DFT results

* bare MgO(100), surface O atom (bonded to 5 Mg, and to Si of the adsorbate; 0.2 Å above the adsorbate-free surface's top heavy atom) beside intact adsorbed SiF4, coverage 0.71 per nm²: HSE06 ΔSCF on r2SCAN+rVV10 geometries (remark: its lab check passed, but had no case like this) O 1s XPS peak position on a binding-energy scale zeroed at the adsorbate-free surface's vacuum level and calibrated with one measured line 536.20 eV, EB(O 1s) − EB(substrate O 1s) 2.51 eV
* ZrO2/SiO2 on Si(001), mean line of the regular O atoms inside the amorphous ZrO2 in a stack: r2SCAN ΔSCF on HSE06 geometries (remark: one small model of the interface; includes this model's interface dipole) depth of the O 1s core level below the Si valence band maximum, calibrated using one measured XPS peak 530.66 eV